With r2SCAN+rVV10, we obtain for Ce-doped polar orthorhombic ZrO2 (Pca2₁) with Ce on 6.25% of cation sites ((001) film at +2% biaxial strain, one quasi-random Zr30Ce2O64 cell, single domain, axis 1 the long one and 3 along the polarization as counted from fluorite) (remark: not checked against measurements) a piezoelectric constant d33,f of a clamped film (along its normal) of -7.11 pm/V.